{"formula": "Ba2Sc2Bi2P", "sg": "I4/mmm", "xc": "r2SCAN+rVV10", "occupation n_5p per Ba atom": 6.0, "Ba 5p-band center vs. E_F (occupied states) [eV]": -14.65, "occupation n_3d per Sc atom": 1.8, "Sc 3d-band center vs. E_F (occupied states) [eV]": -2.69, "occupation n_6s per Bi atom": 1.8, "Bi 6s-band center vs. E_F (occupied states) [eV]": -11.09}
{"formula": "Ni₅CuSi₃", "sg": "No. 193", "xc": "r²SCAN", "occupation n_3d per Ni atom": 8.9, "Ni 3d-band center vs. E_F (occupied states) [eV]": -2.47, "occupation n_3d per Cu atom": 9.7, "Cu 3d-band center vs. E_F (occupied states) [eV]": -3.69, "occupation n_3p per Si atom": 3.1, "Si 3p-band center vs. E_F (occupied states) [eV]": -5.01}